Simulation summary

WMoSe2Te2 (C2/m) by r2SCAN+D3(BJ) → ΔEf -0.4 eV atom⁻¹
scandium oxide (Sc2O) (I4_1/amd) by SCAN+rVV10 (remark: doubtful: it includes the strain energy of another functional's geometry) → ΔEf -2.2 eV atom⁻¹
Nb3WCN3 (P3m1) by PBEsol → ΔEf -1.0 eV atom⁻¹
In3Ga2As4Sb (Cm) by PBEsol → ΔEf -0.2 eV atom⁻¹